Calculations on orthorhombic AgMnRbTe2 (Cmme, orthorhombic) with r²SCAN+rVV10 yield a mean Rb Bader volume of 30.2 Å^3, a mean Ag Bader volume of 25.7 Å^3, a mean Mn Bader volume of 15.7 Å^3 and a mean Te Bader volume of 44.3 Å^3.

Calculations on Na2BaSnTe4 (I-42m) with r²SCAN+rVV10 yield a mean Na Bader volume of 11.0 Å^3, a mean Ba Bader volume of 28.6 Å^3, a mean Sn Bader volume of 23.6 Å^3 and a mean Te Bader volume of 48.1 Å^3.

Calculations on monoclinic As2Sc6Se3Si (C2/m, monoclinic) with r2SCAN yield a mean Sc Bader volume of 11.3 Å^3, a mean Si Bader volume of 29.9 Å^3, a mean As Bader volume of 29.8 Å^3 and a mean Se Bader volume of 29.8 Å^3.

With r²SCAN+rVV10, we obtain for monoclinic C12H12N4 (P21/c, monoclinic) a mean C Bader volume of 8.3 Å^3, a mean H Bader volume of 6.5 Å^3 and a mean N Bader volume of 14.5 Å^3.

With r2SCAN, we obtain for orthorhombic BaCu4Sr (Immm, orthorhombic) a mean Ba Bader volume of 27.1 Å^3, a mean Sr Bader volume of 20.5 Å^3 and a mean Cu Bader volume of 23.0 Å^3.

Calculations on monoclinic Cu2PdSr2 (C2/c, monoclinic) with r2SCAN yield a mean Sr Bader volume of 20.3 Å^3, a mean Pd Bader volume of 29.6 Å^3 and a mean Cu Bader volume of 22.1 Å^3.

Calculations on orthorhombic Ag2FeY5 (Pbam, orthorhombic) with r2SCAN yield a mean Y Bader volume of 19.6 Å^3, a mean Fe Bader volume of 35.0 Å^3 and a mean Ag Bader volume of 35.6 Å^3.

With r2SCAN, we obtain for orthorhombic Co5Fe (Cmmm, orthorhombic) a mean Fe Bader volume of 10.7 Å^3 and a mean Co Bader volume of 11.0 Å^3.

With r2SCAN, we obtain for La4NbN5 (I4) a mean La Bader volume of 20.3 Å^3, a mean Nb Bader volume of 12.0 Å^3 and a mean N Bader volume of 15.1 Å^3.

With r²SCAN+rVV10, we obtain for orthorhombic GaTe3Y (Ama2, orthorhombic) a mean Y Bader volume of 16.4 Å^3, a mean Ga Bader volume of 18.3 Å^3 and a mean Te Bader volume of 46.5 Å^3.

With r²SCAN+rVV10, we obtain for tetragonal FrLiMnS2 (I-4m2, tetragonal) a mean Fr Bader volume of 38.6 Å^3, a mean Li Bader volume of 3.3 Å^3, a mean Mn Bader volume of 13.8 Å^3 and a mean S Bader volume of 32.5 Å^3.

Calculations on orthorhombic B3Co8Ge2 (Pmmn, orthorhombic) with r2SCAN yield a mean Co Bader volume of 10.1 Å^3, a mean Ge Bader volume of 13.6 Å^3 and a mean B Bader volume of 6.8 Å^3.

With r2SCAN, we obtain for trigonal IrRh2Y3 (P-3m1, trigonal) a mean Y Bader volume of 14.2 Å^3, a mean Rh Bader volume of 24.5 Å^3 and a mean Ir Bader volume of 27.9 Å^3.

Calculations on monoclinic CaTiF6 (calcium hexafluorotitanate) (C2/m, monoclinic) with r2SCAN yield a mean Ca Bader volume of 12.0 Å^3, a mean Ti Bader volume of 6.4 Å^3 and a mean F Bader volume of 16.9 Å^3.

With r2SCAN, we obtain for monoclinic AgAu2PtSr8 (P2/m, monoclinic) a mean Sr Bader volume of 30.5 Å^3, a mean Pt Bader volume of 60.1 Å^3, a mean Ag Bader volume of 63.1 Å^3 and a mean Au Bader volume of 63.9 Å^3.

Calculations on MgIn2Te4 (I-42m) with r²SCAN+rVV10 yield a mean Mg Bader volume of 7.7 Å^3, a mean In Bader volume of 24.5 Å^3 and a mean Te Bader volume of 47.2 Å^3.

Calculations on orthorhombic Fr8Sb2Te (Immm, orthorhombic) with r²SCAN+rVV10 yield a mean Fr Bader volume of 46.4 Å^3, a mean Sb Bader volume of 67.1 Å^3 and a mean Te Bader volume of 63.9 Å^3.

Calculations on triclinic C22H36CuN6O12 (P-1, triclinic) with r²SCAN+rVV10 yield a mean N Bader volume of 11.9 Å^3, a mean H Bader volume of 5.1 Å^3, a mean Cu Bader volume of 10.1 Å^3, a mean C Bader volume of 7.5 Å^3 and a mean O Bader volume of 16.8 Å^3.

Calculations on cubic GeHfRu2 (Fm-3m, cubic) with r2SCAN yield a mean Ru Bader volume of 17.1 Å^3, a mean Hf Bader volume of 11.8 Å^3 and a mean Ge Bader volume of 14.0 Å^3.

With r2SCAN, we obtain for hexagonal B2DyIr3 (P6/mmm, hexagonal) a mean Dy Bader volume of 14.5 Å^3, a mean Ir Bader volume of 17.2 Å^3 and a mean B Bader volume of 6.9 Å^3.

With r2SCAN, we obtain for orthorhombic Mo3Ti5 (Pmm2, orthorhombic) a mean Ti Bader volume of 13.6 Å^3 and a mean Mo Bader volume of 20.9 Å^3.

Calculations on Ba2Ge3 (Cmcm) with r2SCAN yield a mean Ba Bader volume of 30.0 Å^3 and a mean Ge Bader volume of 30.1 Å^3.

With r²SCAN+rVV10, we obtain for Na4Ba3P4 (Immm) a mean Na Bader volume of 9.4 Å^3, a mean Ba Bader volume of 29.3 Å^3 and a mean P Bader volume of 39.3 Å^3.

Calculations on triclinic Si2C3H6Cl4 (P-1, triclinic) with r²SCAN+rVV10 yield a mean Si Bader volume of 4.6 Å^3, a mean C Bader volume of 13.3 Å^3, a mean H Bader volume of 6.7 Å^3 and a mean Cl Bader volume of 33.6 Å^3.

With r2SCAN, we obtain for monoclinic Ba4IrSn (C2/c, monoclinic) a mean Ba Bader volume of 35.8 Å^3, a mean Ir Bader volume of 34.8 Å^3 and a mean Sn Bader volume of 61.5 Å^3.

With r2SCAN, we obtain for monoclinic In7Pt4Sr3 (C2/m, monoclinic) a mean Sr Bader volume of 18.7 Å^3, a mean Pt Bader volume of 28.9 Å^3 and a mean In Bader volume of 22.6 Å^3.

With r2SCAN, we obtain for tetragonal Ga12PdPr2 (P4/nbm, tetragonal) a mean Pr Bader volume of 21.7 Å^3, a mean Pd Bader volume of 19.5 Å^3 and a mean Ga Bader volume of 18.7 Å^3.

With r2SCAN, we obtain for monoclinic NiP2Sr2 (C2/m, monoclinic) a mean Sr Bader volume of 19.1 Å^3, a mean Ni Bader volume of 17.1 Å^3 and a mean P Bader volume of 28.2 Å^3.

With r2SCAN, we obtain for monoclinic PtRhV (C2/m, monoclinic) a mean V Bader volume of 9.0 Å^3, a mean Rh Bader volume of 15.0 Å^3 and a mean Pt Bader volume of 18.3 Å^3.

Calculations on tetragonal CSb2Sc2Y2 (I4/mmm, tetragonal) with r2SCAN yield a mean Y Bader volume of 17.4 Å^3, a mean Sc Bader volume of 11.2 Å^3, a mean C Bader volume of 17.3 Å^3 and a mean Sb Bader volume of 41.8 Å^3.

Calculations on CaSi (Pnma) with r2SCAN yield a mean Ca Bader volume of 15.1 Å^3 and a mean Si Bader volume of 32.2 Å^3.

Calculations on Yb2Cu(SO4)2(TeO3)2 (P-1) with r²SCAN+U yield a mean Yb Bader volume of 12.2 Å^3, a mean Cu Bader volume of 9.1 Å^3, a mean Te Bader volume of 19.9 Å^3, a mean S Bader volume of 3.5 Å^3 and a mean O Bader volume of 15.3 Å^3.